DFT results

According to r2SCAN meta-GGA, intermetallic La2Ag3Ga (Pmm2) has an average Bader volume of La of 23.4 Å^3, an average Bader volume of Ag of 25.2 Å^3 and an average Bader volume of Ga of 23.4 Å^3.
At the r2SCAN meta-GGA level, Mg5ZrAg6 (Immm) shows a lightness (L*) of 87, a CIELAB red-green coordinate a* of 2, a CIELAB yellow-blue coordinate b* of -1 and a C* (CIELAB color) of 2.
According to r²SCAN+rVV10, C12H15BrN2O2 (P21/m) has a m_e* of 11.00 mₑ.
According to r2SCAN meta-GGA, Ni8In2P (P4/mmm) has a total magnetic moment per atom of 0.04 μB per atom.
At the r2SCAN meta-GGA level, LaMn2AsN2 (P21/m) shows a mean Bader charge on lanthanum atoms of 1.92 e, a mean Bader charge on manganese atoms of 0.81 e, a mean Bader charge on arsenic atoms of -0.83 e and a mean Bader charge on nitrogen atoms of -1.35 e.
According to r²SCAN+rVV10, Tl2SbCl5 (C2) has a shortest Sb–Cl bond length of 2.43 Å and a shortest Tl–Cl bond length of 3.05 Å.
According to r2SCAN meta-GGA, niobium gold tin boride (Nb4AuSnB2) (P-6m2) has an optical dielectric constant (real part, 633 nm) of 6.0 and an ε″(633 nm) of 17.
According to r²SCAN+rVV10, C12H10B2N2O2 (P21/c) has an absolute value of eQV_zz/h at the oxygen nucleus of 7.91 MHz, a highest nuclear quadrupole resonance frequency of oxygen of 2.37 MHz, a V_zz at the N nucleus of 4.79 ×10²¹ V/m², an EFG asymmetry (N) of 0.95, an absolute value of eQV_zz/h at the nitrogen nucleus of 2.37 MHz and a highest nuclear quadrupole resonance frequency of nitrogen of 2.34 MHz.
According to r²SCAN+rVV10, SrYAgSe3 (Pnma) has an electron DOS effective mass of 0.81 mₑ, an effective density of states for electrons at T = 300 K of 1.8e+19 cm^-3, a CB1–CB2 separation of 0.14 eV, a hole eff. mass of 0.81 mₑ, a valence-band density-of-states effective mass of 1.1 mₑ and an effective valence band density of states (300 K) of 2.9e+19 cm^-3.
According to r²SCAN+U, copper magnesium vanadium oxide (Cu2MgV2O8) (C2/m) has a maximum integrated spin magnetization within an atomic sphere of 0.72 Bohr magnetons and a relative energy of the lowest-lying non-altermagnetic spin structure (lowest altermagnet taken as zero) of -7.2 meV per magnetic atom.
According to r2SCAN meta-GGA, Sc8In (I4/mmm) has a Sc 3d PDOS at E_F (states/eV/Sc atom) of 1.03, an In 5s PDOS at E_F (states/eV/In atom) of 0.007 and an In 5p PDOS at E_F (states/eV/In atom) of 0.20.
At the r2SCAN meta-GGA level, intermetallic Mg2ZnGa2 (Amm2) (remark: metallic, and in good metals electrons carry most of the heat) shows a Pugh's ductility index (B/G) of 2.67, a longitudinal acoustic velocity of 4.32 km/s, a S-wave velocity V_S of 2.16 km/s, a v_m of 2.42 km/s, a Debye characteristic temperature of 276 K and a minimum phonon thermal conductivity of 0.70 W/m-K.
At the r2SCAN meta-GGA level, Fe4CoIrSi2 (P-4m2) shows an elastic shear modulus of 94.6 GPa, a Young's modulus of 249 GPa, a Poisson's ratio of 0.32, a crystallographic density D_x of 9.58 g/cc, a bulk modulus B of 227 GPa and an elastic anisotropy index Aᵁ of 1.4.
According to r²SCAN+U, SrCu(TeO3)2 (C2/c) has a ⟨μ_spin(Cu)⟩ including induced moments of 1 Bohr magnetons.
At the r²SCAN+rVV10 level, intermetallic Ba5Zn3 (P4/mmm) shows a reflection dip wavelength λ_dip of 600 nm and a reflectance at the local minimum of the reflection spectrum of 51 %.
According to r²SCAN + SOC, GaTaO4 (Pnc2) has a hole-band spin splitting of 2 meV, a conduction-band spin splitting of 0.00 meV and a conduction-band spin-splitting coefficient α of 0.11 eV Å.
According to r²SCAN+rVV10, YZnPS (R-3m) has a bulk modulus B of 37.3 GPa.
According to r²SCAN+rVV10, lithium indium protactinium chloride (LiInPaCl6) (P-31c) has a V_zz at the Li nucleus of -0.015 ×10²¹ V/m², an EFG asymmetry (Li) of 0.00, an absolute value of eQV_zz/h at the lithium nucleus of 0.014 MHz, a highest nuclear quadrupole resonance frequency of lithium of 0.007 MHz, a V_zz at the In nucleus of -0.89 ×10²¹ V/m² and an EFG asymmetry (In) of 0.00.
According to r²SCAN+rVV10, silver tin antimonide (AgSn2Sb) (R-3m) has an atomic volume of 25.7 Å^3/atom.
At the r2SCAN meta-GGA level, Nb10Ge6N (P-31m) shows a shortest Nb–N bond length of 2.22 Å, a closest Nb–Nb contact distance of 2.65 Å and a shortest Nb–Ge bond length of 2.67 Å.
At the r²SCAN+rVV10 level, Li3Y3USe8 (R-3m) shows a formation energy per atom of -1.85 eV per atom.
At the r2SCAN meta-GGA level, intermetallic LaMg6In2 (P4/mmm) shows a ratio of absorption cross-section to particle volume for a small sphere suspended in water at wavelengths of 400 to 700 nm of 11 μm²/μm³ and a ratio of absorption cross-section to particle volume for a small sphere suspended in water at wavelengths of 700 to 1350 nm of 3.2 μm²/μm³.
According to r²SCAN+U, CaCo3(P2O7)2 (P21/c) has a hole effective mass along b of 12 mₑ, a m_h* (15° from c) of 18 mₑ and a hole effective mass at 15° from the normal to the bc plane of 42 mₑ.
At the r2SCAN meta-GGA level, 121Sb Mössbauer spectroscopy of manganese nickel antimonide (MnNi5Sb) (P4/mmm) shows an isomer shift (IS) at the Sb site relative to InSb of 1.49 mm/s, a Sb quadrupole coupling constant of 3.97 mm/s, a V_zz at the Sb nucleus of -9.07 ×10²¹ V/m² and an EFG asymmetry (Sb) of 0.00.